Simulation summary

formula; symmetry; functional; result
Sr13Bi6O4; P4/mmm; r2SCAN meta-GGA; "density 5.71 g/cm³; energy above competing phases 41 meV/atom; cohesive energy 3.88 eV/atom; states at Fermi level 0.02 per eV per atom"
LaBiTiO6; P312; r2SCAN+rVV10; "density 6.40 g/cm³; energy above competing phases 78 meV/atom; cohesive energy 5.78 eV/atom"
Li4CdGe2TeSe6; Cc; r2SCAN+rVV10; "density 4.22 g/cm³; energy above competing phases 7 meV/atom; cohesive energy 3.31 eV/atom"
Li3GeTeSe2; P2_1/c; r2SCAN+rVV10; "density 3.88 g/cm³; energy above competing phases 54 meV/atom; cohesive energy 3.32 eV/atom"
In16Ga15Ge2P31; R3m; r2SCANh; "density 4.49 g/cm³; energy above competing phases 76 meV/atom"
V5FeNi2; P-4m2; r2SCAN meta-GGA; "density 7.24 g/cm³; energy above competing phases 42 meV/atom; cohesive energy 4.79 eV/atom; states at Fermi level 1.11 per eV per atom"
MgSc2O4; Fd-3m; GGA-PBEsol; "density 3.57 g/cm³; energy above competing phases 43 meV/atom"
Cs2SnSe2S; C2/m; r2SCAN+rVV10; "density 4.15 g/cm³; energy above competing phases 0 meV/atom; cohesive energy 3.38 eV/atom"
Cs3Bi2Cu3O6; R-3m; r2SCAN+rVV10; density 5.84 g/cm³
TlGa26As27; F-43m; r2SCANh; "density 5.44 g/cm³; energy above competing phases 8 meV/atom"
Bi5As11O23; P1; r2SCAN+rVV10; "density 6.14 g/cm³; energy above competing phases 35 meV/atom; cohesive energy 4.17 eV/atom"
HfZr3I4F12; C2/m; r2SCAN meta-GGA; "density 4.57 g/cm³; energy above competing phases 30 meV/atom; cohesive energy 5.23 eV/atom"
Na2ZnTiS4; I-4; r2SCAN meta-GGA; "density 2.49 g/cm³; energy above competing phases 63 meV/atom; cohesive energy 3.83 eV/atom"
Os4ZnAl6Si; C2; r2SCAN meta-GGA; "density 10.32 g/cm³; cohesive energy 5.54 eV/atom"
HfIrSi; Pnma; r2SCAN meta-GGA; "density 14.07 g/cm³; energy above competing phases -116 meV/atom; cohesive energy 7.21 eV/atom; states at Fermi level 0.58 per eV per atom"
Lu2Co2O7; Fd-3m; r2SCAN meta-GGA; "density 8.44 g/cm³; energy above competing phases 13 meV/atom; cohesive energy 5.83 eV/atom"